DFT results

Formula	Space group	Method	Result
CuAg2AsO4	P1	r²SCAN	valence-band hole effective mass at an angle of 12° to the reciprocal axis a* 1.9 mₑ; mh* (33° from b*) 4.0 mₑ; hole band mass in a direction inclined at 32° to [001] 12 mₑ
CrBi2Tl3S6	C2/m	r2SCAN+rVV10	hole mass 3° off the ab-plane normal 0.57 mₑ; effective hole mass parallel to b 0.84 mₑ; hole eff. mass (3° from a) 0.88 mₑ
chlorothiazide (C7H6O4N3S2Cl)	P1	r2SCAN+rVV10	hole effective mass at 3° from the b axis 3.7 mₑ; hole mass 8° off the ab-plane normal 30 mₑ
Np2MnNa2S6	C2/m	r²SCAN	effective hole mass parallel to b 9.3 mₑ; hole effective mass at 12° from [101] 21 mₑ; hole effective mass at 10° from [10−1] 24 mₑ
CaTlP3O9	P-6c2	r²SCAN	basal-plane hole effective mass 2.0 mₑ; hole effective mass along [001] 1.2 mₑ
Zn4Eu8Ba5O21	I4/m	r²SCAN	basal-plane hole effective mass 34 mₑ; hole effective mass along [001] 2.4 mₑ
C12H10Cl2N2Zn	P-1	r2SCAN+rVV10	mh* along a 1.2 mₑ; hole effective mass at 25° from [01−1] 15 mₑ
Ca2Na2CsF7	I4/mmm	r²SCAN	basal-plane hole effective mass 3.5 mₑ
TlBa2NbO6	I4/m	r²SCAN	basal-plane hole effective mass 0.97 mₑ; hole effective mass along [001] 0.84 mₑ
KC6O3NH2Cl2	P-1	r2SCAN+rVV10	hole eff. mass (21° from a) 1.1 mₑ; hole effective mass at 3° from [1−10] 2.3 mₑ
PaCrSe4	C2/c	r²SCAN	effective hole mass parallel to b 0.47 mₑ; hole eff. mass (10° from a) 0.80 mₑ; hole mass 10° off the ab-plane normal 1.6 mₑ
CaTlBrCl2	Cmcm	r2SCAN+rVV10	effective hole mass parallel to b 1.6 mₑ; mh* along a 2.4 mₑ; hole effective mass along [001] 3.1 mₑ
Sn2SrF6	C2/c	r²SCAN	effective hole mass parallel to b 1.7 mₑ; hole mass 21° off the ab-plane normal 2.5 mₑ; hole effective mass at 4° from [10−1] 6.0 mₑ
LaAu5S4	P-1	r²SCAN	hole eff. mass (19° from a) 0.49 mₑ; hole effective mass at 11° from [1−10] 0.91 mₑ; hole mass 4° off the ab-plane normal 6.6 mₑ
CuYEuSeS2	Cmcm	r²SCAN	mh* along a 29 mₑ
CuRb2Cl2F2	Immm	r²SCAN	effective hole mass parallel to b 0.92 mₑ; mh* along a 6.1 mₑ
MgCrSi2O6	C2/c	r2SCAN+U	hole band mass in a direction inclined at 4° to [001] 30 mₑ
VSn2TlCl8	P-1	r2SCAN+U+rVV10	hole effective mass at 22° from [111] 2.4 mₑ; hole effective mass at 12° from [01−1] 4.2 mₑ; hole eff. mass (17° from a) 8.6 mₑ
Ga2TlRbBr8	R-3	r2SCAN+rVV10	basal-plane hole effective mass 1.6 mₑ; hole effective mass along [001] 5.3 mₑ
OsTl2Br4F2	C2/m	r2SCAN+rVV10	hole eff. mass (10° from a) 2.8 mₑ; effective hole mass parallel to b 2.9 mₑ; hole mass 10° off the ab-plane normal 12 mₑ
ErI3O9	P21/c	r²SCAN	hole effective mass at 13° from [10−1] 6.5 mₑ; hole effective mass at 24° from [101] 12 mₑ; effective hole mass parallel to b 13 mₑ
PbRbCsBr4	I4mm	r2SCAN+rVV10	basal-plane hole effective mass 0.22 mₑ
VP2O7	P21/c	r2SCAN+U	effective hole mass parallel to b 3.2 mₑ
Er2O2CN2	P-3m1	r²SCAN	basal-plane hole effective mass 2.6 mₑ; hole effective mass along [001] 3.7 mₑ
HgAg2I4	P-42m	r2SCAN+rVV10	basal-plane hole effective mass 1.1 mₑ; hole effective mass along [001] 1.2 mₑ
CrGdF6	R-3	r2SCAN+U	basal-plane hole effective mass 24 mₑ; hole effective mass along [001] 17 mₑ
TlCsBr4	P212121	r2SCAN+rVV10	mh* along a 1.3 mₑ; effective hole mass parallel to b 12 mₑ
PdNi3Mg3O8	R-3m	r2SCAN+U	basal-plane hole effective mass 1.5 mₑ
Cu2CoB2O6	P21/c	r2SCAN+U	valence-band hole effective mass at an angle of 5° to the reciprocal axis a* 2.1 mₑ; hole band mass in a direction inclined at 5° to [001] 5.7 mₑ
In2K3I5	C2/m	r2SCAN+rVV10	effective hole mass parallel to b 0.68 mₑ; hole eff. mass (19° from a) 1.4 mₑ; hole mass 19° off the ab-plane normal 2.8 mₑ
Ac2LaRb3Te6	C2/m	r2SCAN+rVV10	mh* along a 0.65 mₑ; effective hole mass parallel to b 0.65 mₑ; hole effective mass perpendicular to the ab plane 2.5 mₑ
YCaNaCl6	P-31c	r2SCAN+rVV10	basal-plane hole effective mass 7.8 mₑ; hole effective mass along [001] 1.1 mₑ